First-principles data

At the r²SCAN level, the (100) facet of SrNiGe2 [Cmmm] (8.3 Å thick) shows a ⟨dNN⟩ of 2.600 Å, a vertical distance between the film's topmost and bottommost nuclei of 6.776 Å and a minimum interatomic distance of 2.329 Å. According to SOGGA, a substitutional Ag impurity at the In site in rock-salt indium monotelluride (site fraction 1/16) has a substitution energy E_sub of 0.2 eV. At the HSE level, MgLa2Co2 [P4/mbm] shows a calculated VBM–CBM gap of 0.0 eV. According to r²SCAN, the (010) facet of La3PtCu [C2/m] (8.1 Å thick) has a D(E) averaged from about 0.2 eV below to about 0.2 eV above EF of 0.946 states/eV per atom. At the GGA-PBEsol level, CsNa5Bi2 [P3m1] shows a K0 of 13 GPa. At the r²SCAN level, the (100) facet of In5P3As2 [C2] (18.8 Å thick) shows an electron affinity χ of 3.6 eV. At the HSE level, TiNbPdZn [P4mm] shows a D(E) averaged from about 0.4 eV below to about 0.4 eV above EF of 0.531 states/eV per atom. At the r²SCAN level, a neutral Ge antisite on the Si site (next to 2 Ge and 2 Si) in SiGe [R3] (in the germanium-rich limit, using a cell of 32 atoms) shows an E_form of 0.4 eV. At the AM05 level, a substitutional Pt impurity at the Cu site in 3R β-CuCNS [R3m] (site fraction 1/8) (remark: doubtful: it includes the strain energy of another functional's geometry) shows a substitution energy E_sub of 1.7 eV. At the r²SCAN level, blue gold (AuIn2) shows a D(E) averaged from about 0.4 eV below to about 0.4 eV above EF of 0.328 states/eV per atom. At the HLE17 level, CsBr2 [I4/mmm] shows a calculated VBM–CBM gap of 2.4 eV. According to AM05, a neutral Cr vacancy in WCr2 [Fd-3m] (supercell of 24 atoms) has a D(E) averaged from about 0.4 eV below to about 0.4 eV above EF of 1.164 states/eV per atom. At the LDA level, Sc8Hf2Zr [P-1] (remark: doubtful: it includes the strain energy of another functional's geometry) shows a ΔEf of 0.1 eV per atom. According to r²SCAN, a neutral Co antisite on the Al site (next to 6 Al, 2 Co, 4 Ni and 2 Rh) in RhCoNi4Al6 [Pmm2] (supercell of 24 atoms) (remark: doubtful) has a total spin magnetic moment of the cell of 5.238 μ_B and a highest spin magnetic moment among all atomic sites of 1.863 μ_B. According to rSCAN, the (001) surface of BaAg2GeS4 [I222] (11.9 Å film) has an electron affinity χ of 3.7 eV. At the HSE level, a neutral Se vacancy (site 1 of 3) in Pb8S5Se3 [Pmm2] (pure-element reservoirs, 32-atom supercell) (remark: doubtful: it includes the strain energy of another functional's geometry) shows an E_form of 2.4 eV. According to MACE-MPA-0 (machine-learned potential), Co4Rh2Ni5 [P1] has a cell volume per atom of 12 Å³ per atom. At the r2SCAN+rVV10 level, a sheet of SnZnSeTe [P63mc] (2 layers) (remark: doubtful) shows an ionization energy of 6.2 eV. At the PBEsol+D3 level, a sheet of LaH2I [P-3m1] (1 layer) shows an ionization energy of 5.7 eV. At the r²SCAN level, the (11-20) facet of MgCdHg2Te4 [R3m] (11.5 Å thick) shows a γ_surf of 0.2 J/m^2. According to GAM, Sr4LiAg3Te4F4 [I-42m] (remark: doubtful: it includes the strain energy of another functional's geometry) has a ΔEf of -1.8 eV per atom. According to vdW-DF3-opt2, the (010) facet of Y3RhNi [P21/m] (7.9 Å thick) has an electron work function of 3.3 eV. According to optPBE-vdW, a substitutional Co impurity at the Fe site in Ta3FeS6 [P6322] (site fraction 1/4) (remark: doubtful) has a total spin magnetic moment of the cell of 1.714 μ_B. According to GGA-PBEsol, a neutral Au antisite on the Mn site in NbMnAu2 [P4/mmm] (pure-element reservoirs, 32-atom supercell) has an E_form of -0.3 eV.